Cu3AsTe4 in I-42m, No. 121 by HSE06+D3 -> atomic volume 25.2 Å3/atom
FeCo4 in I4/m, No. 87, dilute Mg dopant by r2SCAN meta-GGA -> solution energy of Mg 0.48 eV, solution energy of Mg at the solubility limit 0.48 eV, Mg solute misfit volume ΔV 3.9 Å^3
Fe2CoB2 in Cmmm, (111) surface, slab: large by learned potential, on a structure that it relaxed and DFT didn't -> fluorine adsorption energy predicted by a machine-learning interatomic potential on a structure optimised by the potential rather than by DFT -0.686 eV
ordered Cs0.75Na0.25Te(013) surface in Immm, No. 71 by r2SCAN+rVV10 -> E_surf 0.29 J/m^2